Crystal	Symmetry	System	Functional	Remark	Result
PbZr3O4F6	Fm-3m	-0.75% biaxial strain in the (001) plane	CHGNet 0.3.0 (machine-learned potential)	-	E_strain 0.778 meV/atom; average in-plane stress (σxx + σyy)/2 (tensile > 0) -1.407 GPa
hexagonal Li3P	P63/mmc	+1% biaxial strain in the (11-20) plane	MACE-MPA-0+D3(BJ) (machine-learned potential)	-	E_strain 0.968 meV/atom; average in-plane stress (σxx + σyy)/2 (tensile > 0) 1.102 GPa
monoclinic HfSnO4	P2/c, monoclinic	ε_biax = -3.6% in the (010) plane, all other strains zero	DFT (PBE)	-	E_strain 42.76 meV/atom; average in-plane stress (σxx + σyy)/2 (tensile > 0) -13.96 GPa
LaFe2P2	I4/mmm	+1.6% biaxial strain in the (001) plane	DFT (PBE)	doubtful	E_strain 5.478 meV/atom
orthorhombic Ba3ZrTi2O9	Cmmm, orthorhombic	uniaxially strained by +1.6% along [100], zero transverse strain	PET-OMAD-S (machine-learned potential)	-	E_strain 3.085 meV/atom; uniaxial stress (tension positive) 4.590 GPa
trigonal Ga4SeS3	P3m1, trigonal	+1.2% [1-100] uniaxial strain	PBE+D3(BJ)	-	E_strain 0.862 meV/atom; uniaxial stress (tension positive) 1.133 GPa
cubic germanium antimonide (GeSb)	Fm-3m, cubic	biaxially strained by +2% in the (001) plane	PET-OMAD-S (machine-learned potential)	-	E_strain 9.475 meV/atom; average in-plane stress (σxx + σyy)/2 (tensile > 0) 3.058 GPa
orthorhombic Ti2Nb2CN3	Pmmm, orthorhombic	biaxially strained by -1% in the (100) plane	PET-OMAD-S (machine-learned potential)	-	E_strain 3.290 meV/atom; average in-plane stress (σxx + σyy)/2 (tensile > 0) -5.317 GPa